| formula | space group | case | functional | result |
|---|---|---|---|---|
| ordered Ga0.25Al0.75P | P-43m | substitutional Sn impurity at the Ga site, chemically ordered alloy | DFT (r2SCAN) | Bader charge of the Sn atom (defect charge +1) 1.08 e |
| SnF4(001) | - | top Sn atom (originally bonded to 6 F) carrying 2 OH (the surface has 2 F fewer), 1.65 nm² cell | r2SCAN+rVV10 | Bader charge of the Sn atom 2.80 e; total Bader charge of the ligands -1.23 e; outward displacement of the Sn atom 0.04 Å; length of the Sn atom's shortest bond to the surface 2.04 Å; number of the Sn atom's remaining bonds to the surface 2 |